Formula; Symmetry; Case; Functional; Remark; Result
Cd₂Ga₂Sn₃; C2/c, #15; P-1 order with 75% unlike pairs; PBEsol; -; formation energy 0.1 eV/atom
AlCo₃; Pm3̄m, #221; +1.5% biaxial strain in the (001) plane; PBEsol+DMFT; -; calculated band gap 0.0 eV
ordered Sc₀.₅Ga₀.₅N; P3m1, #156; at 3 GPa; PBEsol; -; volume 13 Å³/atom
C₁₀H₁₂Sb₂O₄; P1̄, #2; -; HSE06+D3; -; calculated band gap 4.4 eV
Ag₄Au₅Mn; P2/m, #10; -; HSE06; not the ground state; volume 18 Å³/atom
PbGe₃; I4̄2d, #122; on the lattice of SnGe3; r2SCAN; -; density of states within about 0.2 eV of the Fermi level 0.036 states/eV per atom
Ti₃PtS₈; R3̄m, #166; -; rev-vdW-DF2; -; formation energy -1.2 eV/atom
Pb₃Cl₄Br₂; P3̄m1, #164; -; PBEsol; -; formation energy -1.1 eV/atom
Sc₄IrCu₃; P4/mmm, #123; -; PBEsol; -; formation energy -0.5 eV/atom
TiW₂AlC₂; P6₃/mmc, #194; -; r2SCAN; -; formation energy -0.5 eV/atom
NiAu₄Cu₃; Pmmm, #47; -; EAM (force field); doubtful: it relaxed to a cell whose proportions differ from the given one's by over 8%; bulk modulus 123 GPa
Ni4PdAgIn6; P2/m; -; PET-OMat-S (machine-learned potential); -; "shear modulus (Hill average) 38.15 GPa; Young's modulus (Hill average) 100.6 GPa; Poisson's ratio (Hill average) 0.318; longitudinal speed of sound in a polycrystal 4.169 km/s; transverse speed of sound in a polycrystal 2.152 km/s; elastic Debye temperature 268.3 K"
FeCo2Zn; Fm-3m; -; vdW-DF2; -; net magnetic moment 1.2 μB/atom
Fe₆In₂SnPb₃; Imm2, #44; at 9 GPa; r²SCAN+rVV10; not the ground state; "density of states within about 0.4 eV of the Fermi level 0.479 states/eV per atom; spin polarisation near the Fermi level -26.32 %; largest spin moment on one atom 2.442 μB"
UNi₄Zn; F4̄3m, #216; +2.4% biaxial strain in the (001) plane, other dimensions held; HSE06; -; calculated band gap 0.0 eV
Ag₂CdSnTeS₂Se; Cm, #8; -; MS2; doubtful: it includes the strain energy of another functional's geometry; formation energy -0.2 eV/atom
Sc4BiTeSeS; P2/m; -; HSE06; doubtful: it includes the strain energy of another functional's geometry; formation energy -1.5 eV/atom
H₂VO₃; C2/c, #15; no spin; rev-vdW-DF2; -; "density of states within about 0.4 eV of the Fermi level 0.349 states/eV per atom; energy relative to the ferromagnetic start 105.8 meV per V atom"
Zr₂Ir₃CuSi₄; P4̄m2, #115; -; PBEsol; -; lowest optical phonon at the zone centre (negative if imaginary) 69.85 cm⁻¹
Y₄AsSb₂Se; P2/m, #10; -; r2SCAN; -; mean distance from the Sb site to its 6 nearest neighbours 3.051 Å
C₁₂H₂₄N₂S₂; P1̄, #2; at 1.5 GPa; HISS; -; mean electron effective mass 2.67 m_e
TiWPt₂Si₂; P2₁/m, #11; -; r2SCAN; -; density of states within about 0.4 eV of the Fermi level 0.545 states/eV per atom
Al4CO4; Cmc21; -1% biaxial strain in the (001) plane; LDA; -; calculated band gap 3.8 eV
CuHgScTe₃; Cm, #8; -; PBEsol+U; doubtful; hole mass (harmonic mean over directions) 0.363 m_e